crystal, system, functional, remark, result
Ge + Re system (two neutral atoms in free space), "zero of energy at infinitely separated atoms, lowest electronic state obtained", scalar-relativistic CCSD(T), "not checked against measurements; lacks spin-orbit coupling, which matters here", interaction energy (2 Å apart) -1.468 eV; interaction energy (2.2 Å apart) -2.371 eV
Zr + In system (two neutral atoms in free space), "zero of energy at infinitely separated atoms, lowest electronic state obtained", scalar-relativistic ωB97M-V, not checked against measurements, interaction energy (0.7 Å apart) 975.2 eV; interaction energy (0.8 Å apart) 579.5 eV; interaction energy (0.9 Å apart) 354.1 eV; interaction energy (1 Å apart) 225.2 eV; interaction energy (1.1 Å apart) 148.0 eV; interaction energy (1.2 Å apart) 99.43 eV
O + Pb system (two neutral atoms in free space), "zero of energy at infinitely separated atoms, lowest electronic state obtained", scalar-relativistic ωB97M-V, "not checked against measurements; lacks spin-orbit coupling, which matters here", interaction energy (1.5 Å apart) 0.786 eV; interaction energy (1.6 Å apart) -2.232 eV; interaction energy (1.8 Å apart) -4.609 eV
Li + B system (two neutral atoms in free space), "zero of energy at infinitely separated atoms, lowest electronic state obtained", scalar-relativistic Hartree-Fock, not checked against measurements, interaction energy (1.2 Å apart) 4.236 eV; interaction energy (1.3 Å apart) 2.782 eV; interaction energy (1.4 Å apart) 1.717 eV; interaction energy (1.5 Å apart) 0.961 eV; interaction energy (1.6 Å apart) 0.443 eV; interaction energy (1.8 Å apart) -0.354 eV